Crystal, Symmetry, Functional, Bulk modulus [GPa]
BiMg3Al5Te9, P1, r2SCAN+rVV10, 31
NaHoGe2Te4, Pm, r2SCAN+rVV10, 32
Ba11BiCu6W6O36, "P1, triclinic", r2SCAN+U, 120
TlLaCu6Al8O24, "Pm-3, cubic", r2SCAN meta-GGA, 228
Mg5TeSe3S, "R-3m, rhombohedral", r2SCAN meta-GGA, 65
Ba3SnS, Pnma, r2SCAN+rVV10, 30
Cu4S3, "P6_3/m, hexagonal", DFT (PBEsol), 66
V6IrSn, "Pm-3, cubic", r2SCAN meta-GGA, 210
CaTi4Sn3O12, "Pmmn, orthorhombic", r2SCAN meta-GGA, 79
Ra3Pd2, "P6_3/mmc, hexagonal", r2SCAN meta-GGA, 14
Nb4W2AgBi, "Cmcm, orthorhombic", r2SCAN meta-GGA, 126
Ni5BeGe3, "P6_3/mcm, hexagonal", r2SCAN meta-GGA, 181
ScAlGe3O9, "P-1, triclinic", r2SCAN meta-GGA, 217
Na2CuP, "Cmcm, orthorhombic", r2SCAN meta-GGA, 38
Ca2Cu6P5, "I4/mmm, tetragonal", r2SCAN meta-GGA, 106
Cs5La2Th10Ga30, P6/mmm, r2SCAN+rVV10, 23
TaIr2AlSb2, "I-42d, tetragonal", r2SCAN+rVV10, 178
zirconium diantimonide, "P4/nmm, tetragonal", r2SCAN meta-GGA, 90
Y3IrTe2, "C2/m, monoclinic", r2SCAN meta-GGA, 66
BiSc3(BO3)4, "R-3, rhombohedral", r2SCAN meta-GGA, 163
BaScGe, "I4/mmm, tetragonal", r2SCAN meta-GGA, 30
K3YH6, P21/c, r2SCAN meta-GGA, 18
CoPt2, "C2/m, monoclinic", r2SCAN meta-GGA, 236
Ra2TeO5, Pnma, DFT (PBEsol), 83